First-principles data

compound & case & functional & net spin on all the As atoms [electrons] & net spin on all the Ga atoms [electrons] & net spin on all the Ti atoms [electrons] \\
\hline
zinc-blende gallium arsenide & Ti-on-Ga substitution, charge: 0 e, spin state: S = 1/2, approximate point group: -42m (D$_{2d}$) & r2SCAN on HSE06 geometries & -0.03 & 0.07 & 0.96 \\